## HfTiNb2 (F-43m)
DFT-r2SCAN results
net spin moment: 0.37 μ_B/atom

## Tl$_3$BSe$_3$ (11$\bar{2}$0) surface (P6$_3$/m, hexagonal)
DFT-r2SCAN results
surface energy σ: 0.03 J/m2

## TiOF (P4/mmm, tetragonal)
DFT-r2SCAN results
difference in reflectivity between polarization directions at a wavelength of 555 nm: 72 points

## ordered TlIn$_{1.5}$Ga$_{1.5}$Te$_7$ (100) surface (I$\bar{4}$, tetragonal)
DFT-r2SCAN results
surface energy σ: 0.17 J/m2

## Mg$_2$PbBi$_2$ intermetallic (P$\bar{3}$m1, trigonal)
r2SCAN+rVV10 results
net spin moment: 0.00 μ_B/atom

## CuAlGe2P4 (I-4)
r2SCAN+rVV10 results
enthalpy of formation: -0.29 eV per atom

## Sr$_6$MgNiAg$_4$ intermetallic (Amm2, orthorhombic)
DFT-r2SCAN results
elastic shear modulus: 13 GPa
Young's modulus: 35 GPa

## HgZnGeS$_4$ (I$\bar{4}$, tetragonal)
DFT-r2SCAN results
D$_{calc}$: 4.92 g/cm3
formation energy ΔE$_{cp}$ relative to the most competing phases: 29 meV atom⁻¹
atomisation energy per atom: 3.01 eV per atom

## rutile-type IrO$_2$
the Boltzmann equation for a metal (on r2SCAN's electron-phonon coupling, with PBEsol's spin-orbit correction) results
r2SCAN electron mean free path at 300 K, including any spin-orbit correction: 11.8 nm
electron-phonon resistivity ρ$_e$-ph at T = 300 K: 13.25 μΩ-cm
300 K resistivity of 8-nm-wide square nanowires from r2SCAN, corrected for spin-orbit interaction where applicable: 24.2 μΩ-cm
Drude relaxation time at 300 K (r2SCAN, with any spin-orbit correction): 33.6 fs
r2SCAN electrical resistivity anisotropy ratio (max/min, including any SOC correction): 1.63
lowest principal value of ρ$_e$-ph at 300 K from r2SCAN with any correction for spin-orbit interaction: 11.53 μΩ-cm
experimental value: resistivity 50 μΩ cm (300 K)

## ScTiO$_2$(BO$_3$) (Cc, monoclinic), temperature: 300, grain: 20
DFT-r2SCAN results
r2SCAN-BTE phonon thermal conductivity at 300 K, maximised over all directions: 6.13 W m⁻¹ K⁻¹
κ$_L$ (avg., isotopically pure, 300 K, r2SCAN-BTE): 5.34 W m⁻¹ K⁻¹
four-phonon scattering rate of heat-carrying phonons normalized to their total rate at 300 K (Boltzmann equation, r2SCAN functional): 6.0 %
Λ$_{50}$ at 300 K (phonon BTE, r2SCAN): 22.3 nm
phononic thermal conductivity κ$_{ph}$ parallel to the crystallographic a axis at 300 K from the BTE at the r2SCAN level: 5.99 W m⁻¹ K⁻¹
κ$_L$ along b at 300 K (r2SCAN, phonon BTE): 4.54 W m⁻¹ K⁻¹

## Sc$_7$Ti$_4$N$_{12}$ (scandium titanium nitride) (P$\bar{1}$, triclinic), species: N2, start: crystal
DFT-r2SCAN results
remark: the crystal is unstable
ΔE for N$_2$ release: -2.26 eV per molecule

## SnSbP (Pbam, orthorhombic)
r2SCAN+rVV10, harmonic results
lowest Γ-point optical phonon frequency (r2SCAN, negative if imaginary): 27 cm^-1
highest Γ-point phonon frequency without LO-TO splitting (r2SCAN): 321 cm^-1
lowest phonon frequency at cell-doubling wave vectors from r2SCAN (negative values denote imaginary modes): 18 cm^-1
r2SCAN imaginary soft-mode frequency (most negative value, 0 if none): 0 cm^-1
maximum phonon energy ħω_max (r²SCAN): 326 cm^-1
first moment of the normalized r2SCAN phonon density of states: 166 cm^-1